First-principles data

Formula & Symmetry & System & Theory & Remark & Result \\
\hline
Ga$_{4}$N$_{3}$P & P3m1, No. 156 & - & MACE-MPA-0 (machine-learned potential) & without LO-TO splitting & highest zone-center phonon frequency 586 cm⁻¹ \\
CeCuGe & P6$_{3}$/mmc, No. 194 & +1.6% (0001) biaxial strain & PBEsol & - & theoretical band gap 0.00 eV \\
CaGa2SiN4 & I-42m & - & r2SCAN-L & - & volume 11.8 Å³ per atom \\
Ti$_{2}$W$_{2}$CN & Imm2, No. 44 & - & LDA & - & density of states within about 0.2 eV of the Fermi level 0.641 states/eV per atom \\
ScSbO$_{3}$ & R3m, No. 160 & - & LAK & - & mean electron effective mass 0.61 electron masses \\
La$_{4}$Hf$_{3}$ZrGe$_{4}$ & C2/m, No. 12 & - & HSE06 & - & density of states within about 0.4 eV of the Fermi level 0.980 states/eV per atom; energy of mixing from LaZrGe and LaHfGe in the I4/mmm structure -0.348 meV/atom \\
Rh$_{4}$Zn$_{3}$Al & I4/mmm, No. 139 & - & HSE06 & - & formation energy -0.78 eV per atom \\
Ge5Si2C & Cmm2 & - & LDA & - & volume 18.1 Å³ per atom \\
Ce$_{3}$YO & Pm-3m, No. 221 & P = 0.5 GPa & PBEsol+SOC & - & density of states within about 0.2 eV of the Fermi level 2.571 states/eV per atom \\
Ba2GeI6 & R-3m & - & optB88-vdW & - & elastic constant C13 14.43 GPa; elastic constant C33 24.58 GPa; elastic constant C44 9.80 GPa; Poisson's ratio (Hill average) 0.332 \\
Sr$_{2}$AgO$_{2}$Br & R-3m, No. 166 & - & GW (G₀W₀@r2SCAN) & - & theoretical band gap 4.53 eV \\
CuGaZn & P4/nmm, No. 129 & - & r2SCAN+SOC & - & formation energy -0.01 eV per atom \\
Ti$_{2}$GaO & R3m, No. 160 & - & LDA & - & density of states within about 0.2 eV of the Fermi level 0.621 states/eV per atom; mean Fermi velocity 2.229 10⁵ m/s \\
IrPt$_{4}$ & I4/m, No. 87 & - & rVV10 & - & density of states within about 0.4 eV of the Fermi level 1.530 states/eV per atom \\
L12 PtNi3 & Pm-3m & +1.5% biaxial strain in the (001) plane & WC & - & density of states within about 0.2 eV of the Fermi level 1.645 states/eV per atom; mean Fermi velocity 2.529 10⁵ m/s; spin polarisation near the Fermi level -64.09 %; largest spin moment on one atom 0.734 μB \\
CaY2P & R-3m & - & r2SCAN & - & resistivity at 300 K 58.5 μΩ cm \\